According to r²SCAN, substitutional arsenic on the bismuth site in tetragonal Sc5SnBi4 (#87) (site fraction 1/12) has a density of states within about 0.4 eV of the Fermi level of 0.302 states/eV per atom. According to GGA-PBEsol, a film with its surfaces parallel to the (11-20) planes of PtAg3 (approximately 8 Å thick, {110} in cubic notation, with magnesium replacing the outermost silver) has a mean distance to the nearest neighbour of 2.705 Å, a height between the outermost atoms of 7.220 Å and a distance from a replaced site to the nearest atom of the rest of the film of 2.592 Å.